DFT-HSE06 gives a Tl substitutional on In (site 1 of 2) in triclinic copper zinc indium sulfide (Cu2ZnIn2S5) (space group P1) (site fraction 1/8) a theoretical ε(lowest unoccupied) − ε(highest occupied) of 1.058 eV.
DFT-r2SCAN predicts that an Al substitutional on Ga (site 1 of 3) in orthorhombic In3Ga3As2Sb4 (space group Pmm2) (site fraction 1/6) has a theoretical ε(lowest unoccupied) − ε(highest occupied) of 0.086 eV.
DFT-PBEsol gives a neutral Sn vacancy (site 4 of 4) in tetragonal ordered Sn0.5Ge0.0625Si0.4375 (space group P-4) (supercell of 32 atoms) a theoretical ε(lowest unoccupied) − ε(highest occupied) of 0.000 eV.
WC predicts that Si substituting for S in 1T-HfS2 (space group P-3m1) (1 in 18) (remark: doubtful: the moment doesn't fit the electron count, so bands are partly filled on this k-mesh) has a theoretical ε(lowest unoccupied) − ε(highest occupied) of 0.000 eV.
HISS predicts that a neutral H vacancy (site 2 of 3) in RbCaH6N3 (space group C2/c) (44-atom cell) has a theoretical ε(lowest unoccupied) − ε(highest occupied) of 3.631 eV, a total magnetic moment per cell of 1 Bohr magnetons and a largest single-site spin moment (m_max) of 0.300 Bohr magnetons.
TM gives angelellite (Fe4As2O11) (remark: not the ground state) a theoretical ε(lowest unoccupied) − ε(highest occupied) of 0.178 eV.
DFT-HSE06 predicts that a Fe substitutional on Co in cubic niobium cobalt silicide (NbCoSi) (space group F-43m) (site fraction 1/16) has a theoretical ε(lowest unoccupied) − ε(highest occupied) of 0.000 eV.
CAM-B3LYP predicts that a neutral B vacancy (site 1 of 2) in johachidolite CaAlB3O7 (supercell of 48 atoms) has a theoretical ε(lowest unoccupied) − ε(highest occupied) of 4.810 eV, a total magnetic moment per cell of 3 Bohr magnetons and a largest single-site spin moment (m_max) of 0.588 Bohr magnetons.
DFT-HSE06 predicts that neutral interstitial O in monoclinic sodium zirconium titanium fluoride (NaZr2TiF11) (space group C2/m) (supercell of 30 atoms) has a theoretical ε(lowest unoccupied) − ε(highest occupied) of 2.510 eV, a total magnetic moment per cell of 2 Bohr magnetons and a largest single-site spin moment (m_max) of 0.787 Bohr magnetons.
DFT-r2SCAN predicts that a neutral H vacancy (site 2 of 2) in HfSeH2 (space group R3m) (32-atom cell) (remark: doubtful: the moment doesn't fit the electron count, so bands are partly filled on this k-mesh) has a theoretical ε(lowest unoccupied) − ε(highest occupied) of 0.000 eV.
DFT-HSE06 gives a Ge substitutional on S in tetragonal tin sulfide (SnS2) (space group I4_1/amd) (site fraction 1/16) (remark: doubtful: the moment doesn't fit the electron count, so bands are partly filled on this k-mesh) a theoretical ε(lowest unoccupied) − ε(highest occupied) of 0.000 eV, a total magnetic moment per cell of 1 Bohr magnetons and a largest single-site spin moment (m_max) of 0.227 Bohr magnetons.
DFT-HSE06 predicts that a Hf substitutional on Cd in tetragonal Cu2CdGeSe4 (site fraction 1/4) (remark: doubtful: a missing or small moment may come from starting with too little spin, or none) has a theoretical ε(lowest unoccupied) − ε(highest occupied) of 0.000 eV, a total magnetic moment per cell of 0.000 Bohr magnetons and a largest single-site spin moment (m_max) of 0.000 Bohr magnetons.
DFT-HSE06 predicts that a neutral Zn-on-Sb antisite in CsTlZn2Sb2 (space group P-3m1) (24-atom cell) (remark: doubtful: the moment doesn't fit the electron count, so bands are partly filled on this k-mesh) has a theoretical ε(lowest unoccupied) − ε(highest occupied) of 0.000 eV, a total magnetic moment per cell of 1.497 Bohr magnetons and a largest single-site spin moment (m_max) of 0.124 Bohr magnetons.
vdW-DF predicts that a Bi substitutional on Ge in monoclinic SrSnGeO5 (space group C2/c) (site fraction 1/4) has a theoretical ε(lowest unoccupied) − ε(highest occupied) of 0.000 eV.
DFT-r2SCAN gives Re substituting for Sn in Sr2SnO4 (space group Cmce) (1 in 4) a theoretical ε(lowest unoccupied) − ε(highest occupied) of 1.547 eV.
r2SCAN+SOC gives tetragonal indium gallium antimonide (In5Ga2Sb7) (space group I-4m2) a theoretical ε(lowest unoccupied) − ε(highest occupied) of 0.000 eV.
N12 predicts that La substituting for Ba (7-fold site) in Ba2SnBi2 (space group Cc) (1 in 12) has a theoretical ε(lowest unoccupied) − ε(highest occupied) of 0.000 eV.
DFT-r2SCAN gives a Te substitutional on Se (site 2 of 5) in triclinic Cd2Hg8S5Se5 (space group P1) (site fraction 1/10) a theoretical ε(lowest unoccupied) − ε(highest occupied) of 0.000 eV.
DFT-PBEsol gives a neutral As vacancy (site 3 of 6) in monoclinic GaAl6As6Sb (space group Cm) (supercell of 42 atoms) a theoretical ε(lowest unoccupied) − ε(highest occupied) of 0.000 eV.
HSE06+D3(BJ) predicts that an In substitutional on Se (site 2 of 3) in monoclinic hafnium selenide (HfSe3) (space group P2_1/m) (site fraction 1/24) has a theoretical ε(lowest unoccupied) − ε(highest occupied) of 0.000 eV.
DFT-PBEsol predicts that a Ga substitutional on W in cubic WO3 (site fraction 1/8) has a theoretical ε(lowest unoccupied) − ε(highest occupied) of 0.000 eV.
DFT-r2SCAN predicts that a Bi substitutional on Sn in kesterite AgCuZnSnSe4 (site fraction 1/4) has a theoretical ε(lowest unoccupied) − ε(highest occupied) of 0.000 eV.
DFT-PBEsol gives a neutral Si vacancy (site 8 of 12) in rhombohedral SnGeSi12 (space group R3m) (supercell of 56 atoms) a theoretical ε(lowest unoccupied) − ε(highest occupied) of 0.000 eV.
PBEsol+D3(BJ) gives trigonal ordered CdS0.5Te0.5 (space group P3m1) a theoretical ε(lowest unoccupied) − ε(highest occupied) of 0.000 eV.